PBEsol gives the band of the Ge-H stretch of GeH2 bonded to two Si (4 modes per cell) at the reacting site before the step H* + H* → H2(g) (with one atom from each of two neighbouring top atoms that aren't dimerised (GeH-H and GeH-H); each site atom also has an outer H) on Si(001)(2×1)-H (2.4 nm² cell) a ⟨d⟩ of the stretching bonds of 1.545 angstrom. r2SCAN+rVV10 predicts that the band of the C-C stretch of CH bonded to two C and Ru (mixed with the skeletal bend at Ru bonded to five C and two O; the lower in wavenumber of 2 such; one mode per cell) at the reacting site after the step O-H* + RuCp2 → O-Ru(C5H5)* + CpH on alpha-cristobalite SiO₂ (101) surface carrying 4.9 × 10¹⁴ single silanols/cm² (1.6 nm² cell) (remark: the product may have lower forms) has a ⟨d⟩ of the stretching bonds of 1.435 angstrom, a k_∥ (Cartesian, interatomic, along the bond) of 27.6 eV/Å² and a portion of the band attributable to the stated motion of 63 %.